DFT results

When Cu3PO4 (space group P-43m) is calculated with DFT-r2SCAN, the ε_2 at 0.5 eV excluding the intraband (Drude) term is 0.17, the ε_2 at 0.75 eV excluding the intraband (Drude) term is 1.2, the ε_2 at 1 eV excluding the intraband (Drude) term is 1.2, the ε_2 at 1.25 eV excluding the intraband (Drude) term is 1.1, the ε_2 at 1.5 eV excluding the intraband (Drude) term is 1.1 and the ε_2 at 2 eV excluding the intraband (Drude) term is 1.1.

When NaMnVO4 (space group Pnma) is calculated with r2SCAN+U, the mean Bader charge on sodium atoms is 0.89 e, the mean Bader charge on manganese atoms is 1.61 e, the mean Bader charge on vanadium atoms is 2.25 e and the mean Bader charge on oxygen atoms is -1.19 e.

When K4NaCuO2Se (space group P4/mmm) is calculated with r2SCAN+rVV10, the 3p-projected electron count per K site in the occupied bands is 6.0, the VBM-referenced center of mass of the occupied K 3p partial DOS is -13.86 eV, the 3d-projected electron count per Cu site in the occupied bands is 9.5, the VBM-referenced center of mass of the occupied Cu 3d partial DOS is -1.86 eV, the 2p-projected electron count per O site in the occupied bands is 5.3 and the VBM-referenced center of mass of the occupied O 2p partial DOS is -2.23 eV.

When YPdAgSi2 (space group I-4m2) is calculated with DFT-r2SCAN, the ε_2 at 0.5 eV excluding the intraband (Drude) term is 15, the ε_2 at 0.75 eV excluding the intraband (Drude) term is 27, the ε_2 at 1 eV excluding the intraband (Drude) term is 23, the ε_2 at 1.25 eV excluding the intraband (Drude) term is 18, the ε_2 at 1.5 eV excluding the intraband (Drude) term is 15 and the ε_2 at 2 eV excluding the intraband (Drude) term is 13.

When LuNiAl4 (space group Cmcm) is calculated with DFT-r2SCAN, the principal EFG component V_zz at the Lu site is 12.8 ×10²¹ V/m², the asymmetry parameter η of the Lu EFG tensor is 0.20, the magnitude of the Lu quadrupole coupling constant is 1078 MHz, the position of the highest-frequency peak in the lutetium NQR spectrum is 230 MHz, the principal EFG component V_zz at the Ni site is -2.05 ×10²¹ V/m² and the asymmetry parameter η of the Ni EFG tensor is 0.89.

When Li2PuPd2P2 (space group R-3m) is calculated with DFT-r2SCAN, the atomic volume is 16.0 Å3/atom.

We ran DFT-r2SCAN on Y4PtSe3 (space group Cmmm) and found that its L* is 59, its a* (CIELAB colour) is -5, its CIELAB b* is 2 and its C* value in CIELAB color space is 6.

When La4MgSi3O13 (space group P63) is calculated with r2SCAN shifted to the HSE06 gap, the n_o(589 nm) is 1.87 and the index of refraction for c-polarized light (589 nm) is 1.85.